* InF3(01-12), ligand transfer F* + SiHCl(CH3)2 → Cl* + SiHF(CH3)2, which hands Cl to a top In atom (originally bonded to 6 F), 1.17 nm² cell: r²SCAN+rVV10 new Cl–In bond length in the product 2.55 Å